DFT results

* monoclinic Ba<sub>2</sub>ZrBiO<sub>6</sub> (P2<sub>1</sub>/c, monoclinic): DFT-PBEsol mass per unit volume 7.186 g cm⁻³, average nearest-neighbor distance 2.218 angstrom, cell length a 6.062 angstrom, cell length b 6.021 angstrom, unit-cell parameter c 10.42 angstrom, β (conventional cell) 125.4 °
* NaPrRuH6 (P4/nmm): DFT-PBEsol mass per unit volume 4.716 g cm⁻³, average nearest-neighbor distance 1.890 angstrom, cell length a 5.143 angstrom, unit-cell parameter c 7.215 angstrom
* tetragonal BaPd<sub>2</sub>As<sub>2</sub> (P4/mmm, tetragonal), under an applied pressure of 3 GPa: DFT-r2SCAN mass per unit volume 7.795 g cm⁻³, average nearest-neighbor distance 2.716 angstrom, shortest interatomic distance involving Pd 2.542 angstrom
* orthorhombic K<sub>2</sub>PdSe<sub>2</sub> (Cmc2<sub>1</sub>, orthorhombic): DFT-PBEsol mass per unit volume 4.174 g cm⁻³, average nearest-neighbor distance 2.791 angstrom, cell length a 3.767 angstrom, cell length b 11.87 angstrom, unit-cell parameter c 12.19 angstrom, average first-shell bond length around the K site 3.378 angstrom